DFT results

| Crystal | Symmetry | Case | measured | Functional | Result |
|---|---|---|---|---|---|
| cubic Pd7Ge | Fm-3m | - | - | r²SCAN | ΔH_f -0.19 eV/atom |
| hexagonal Mn5Ni | P63/mmc | - | - | LDA | density of states N(E) averaged over approximately E_F ± 0.4 eV 1.475 states/eV per atom; spin polarisation near the Fermi level 14.30 %; maximum atom-resolved spin moment 1.724 μB |
| hexagonal CaAgAs | P-6m2 | - | - | GGA-PBEsol | density of states N(E) averaged over approximately E_F ± 0.2 eV 0.263 states/eV per atom; average Fermi velocity 4.180 10⁵ m/s; G_VRH 26.58 GPa; VRH Young's modulus 69.52 GPa; relative energy vs. the P63mc polymorph 72.26 meV per atom; VRH Poisson's ratio 0.308 |
| tetragonal CuAlTe2 | P42/m | - | - | PET-OMat-S (machine-learned potential) | mean atomic volume 33.5 Å3/atom |
| tetragonal TaNbSe5 | P4/nmm | - | - | GGA-PBEsol | mean atomic volume 28.5 Å3/atom |
| ilmenite NiTiO3 | - | - | ordered moment = 2.25 μB (ilmenite, for Ni) | HSE06 | theoretical direct gap E_g,dir 4.088 eV; maximum atom-resolved spin moment 1.700 μB |
| monoclinic Cu2SiSe3 | Cc | ε_biax = -0.8% in the (010) plane | - | GGA-PBEsol | mean atomic volume 20.2 Å3/atom |
| rhombohedral InAl2C | R-3m | - | - | HISS | density of states N(E) averaged over approximately E_F ± 0.2 eV 0.098 states/eV per atom |
| cubic CuNi3S4 | P-43m | - | - | r²SCAN | density of states N(E) averaged over approximately E_F ± 0.2 eV 0.942 states/eV per atom; G_VRH 24.22 GPa; VRH Young's modulus 63.11 GPa; elastic stiffness coefficient c11 95.54 GPa; elastic stiffness coefficient c12 32.20 GPa; elastic stiffness coefficient c44 20.23 GPa |
| rhombohedral In4Al3P4As3 | R3m | under 0.5 GPa pressure | - | HSE06 | theoretical direct gap E_g,dir 1.599 eV |
| Pb3SSe2 | P-3m1 | - | - | PBEsol0 | theoretical direct gap E_g,dir 1.192 eV |
| trigonal ordered GaSe0.625S0.375 | P3m1 | - | - | rev-vdW-DF2 | mean atomic volume 23.7 Å3/atom |
| orthorhombic PbSi4C3Ge2 | Imm2 | - | - | r²SCAN+rVV10 | calculated density 5.160 g/cm^3; nearest-neighbor distance averaged over all atoms 2.037 Å; unit-cell edge length a 3.152 Å; unit-cell parameter b 3.235 Å; unit-cell edge length c 31.61 Å; mean Pb-site bond distance (CN = 2) 2.402 Å |
| Ir7Co | Fm-3m | - | - | WC | net magnetic moment μ 0.00 μB per atom |
| tetragonal GaPd6Te | P4/mmm | - | - | GGA-PBEsol | mean atomic volume 15.3 Å3/atom |
| tetragonal NbFeBC | P4/nmm | - | - | HSE06 | theoretical band gap 0.00 eV |
| Li3N | P6/mmm | +2% biaxial strain in the (0001) plane, other dimensions held | - | r²SCAN+D4 | energy difference ΔE with respect to the unstrained lattice 4.257 meV per atom; mean in-plane stress σ_∥ (positive = tensile) 3.000 GPa |
| tetragonal K3CrO4 | I-42m | - | - | LDA+U | net magnetic moment μ 0.12 μB per atom |
| cubic Nb6FeRu | Pm-3 | - | - | r²SCAN | bulk modulus B_0 213 GPa |
| orthorhombic TiPdGe | Pnma | uniaxial strain ε = -0.5% along [001] | - | GGA-PBEsol | energy difference ΔE with respect to the unstrained lattice 0.279 meV per atom; stress along the uniaxial loading direction (positive for tension) -1.155 GPa |
| pyrite-type PtN2 | - | ε_biax = -1.6% in the (001) plane | - | GGA-PBEsol | energy difference ΔE with respect to the unstrained lattice 14.13 meV per atom; mean in-plane stress σ_∥ (positive = tensile) -15.23 GPa |
| hexagonal ordered Sc1.5In0.5N | P63/mmc | - | - | GGA-PBEsol | ΔH_f -1.59 eV/atom |
| TiSnSe4 | Imm2 | - | - | r²SCAN+rVV10 | ΔH_f -0.74 eV/atom |
| Cr4AlN3 | P63/mmc | - | - | HSE06 | theoretical band gap 0.00 eV |